First-principles data

amorphous InGaZnO4 with an amorphous SiO2 overlayer, added O atom (bonded to 1 Zn at 1.88 Å, 1 Ga at 1.90 Å and 1 In at 2.01 Å; 1.8 Å into the amorphous InGaZnO4 from the interface) at interstitial O (charge -2; 1.8 Å into the amorphous InGaZnO4 from the interface) in a stack by HSE06 ΔSCF (remark: atoms' shifts narrowly missed their lab check; one small model of the interface; includes a wider rearrangement of the stack) -> O 1s binding energy shift relative to the average inside the defect-free amorphous InGaZnO4 -1.34 eV
first transition state in the aqueous oxidation of the Si-H bond of SiH(SiH3)2-H (a cluster model of silicon) by HO2⁻, 2 further explicit waters, etchant at 1 mol/L, multistep oxidation; at this point: Si-O forms by B3LYP-D4/C-PCM -> r(Si–H_leaving) 1.532 Å, imaginary frequency magnitude 75 cm^-1, Si···O distance for the bond being formed 2.279 Å, angle of the bond being formed to the leaving-group bond 178 deg
(101) surface of α-cristobalite SiO2 with 4.9 Q³ silanols/nm², band of the O-H stretch of weakly hydrogen-bonded OH bonded to Hf and Si (one mode per cell) at the reacting site after the step Ta-O-H* + HfCl4 → Ta-O-HfCl3* + HCl (earlier: TaCl5 binds at O-H and loses Cl as HCl, then H2O replaces the grafted group's Cl with OH, releasing HCl (four times)), A_cell = 1.6 nm² by r2SCAN+rVV10 (remark: such values missed their lab check in r2SCAN+rVV10; the product may have lower forms) -> harmonic vibrational frequency 3568 cm^-1, harmonic vibrational frequency upon H-to-D isotopic substitution 2597 cm^-1
amorphous oxide of In and Ga in the atomic ratio 2:1, O atom (bonded to 3 In; 3.04 Å from the defect) at an O vacancy holding one H (charge -1; as H on metal; the missing O was bonded to 1 In and 2 Ga; nearest metals In at 1.5 Å, Ga at 2.1 Å, Ga at 2.1 Å, In at 3.2 Å and Ga at 3.4 Å) by r²SCAN (remark: not checked against measurements; a learned potential made the glass; the structure isn't a minimum in HSE06; it may ionize in a larger cell; metals trap two of the electrons, and in HSE06 such forms are almost never as stable as charge +1; without the cell's charged background, about 0.2 eV higher per unit of positive charge; with the core hole its sign may differ) -> initial-state O 1s core-level binding energy shift relative to the O average in the defect-free film -0.14 eV, initial-state O 1s core-level binding energy shift relative to the same atom in the defect-free structure 0.10 eV